Calculated properties

interstitial H in amorphous Sn-Zn oxide (Sn:Zn = 1:1), 155-atom sample no. 1; r2SCAN (remark: a learned potential made the glass; the activation energy is too high, to judge by measurements on In-Ga-Zn oxides); percolation barrier for migration, referenced to the deepest site, charge +1: 1.39 eV
interstitial hydrogen in amorphous indium hafnium zinc oxide (In:Hf:Zn = 3:1:2), N = 145 atoms, sample 1; HSE06 (relaxed in HSE06) (remark: a learned potential made the glass; the activation energy is too high, to judge by measurements on In-Ga-Zn oxides); percolation barrier for migration, referenced to the deepest site, charge +1: 1.14 eV
interstitial hydrogen in amorphous indium gallium zinc oxide (In:Ga:Zn = 2:2:1), N = 168 atoms, sample 7; r2SCAN (remark: a learned potential made the glass; the activation energy is too high, to judge by measurements); percolation barrier for migration, referenced to the deepest site, charge +1: 1.11 eV
interstitial hydrogen in amorphous indium gallium magnesium oxide (In:Ga:Mg = 1:1:1), N = 154 atoms, sample 6; HSE06 (remark: a learned potential made the glass; the activation energy is too high, to judge by measurements on In-Ga-Zn oxides); percolation barrier for migration, referenced to the deepest site, charge +1: 1.32 eV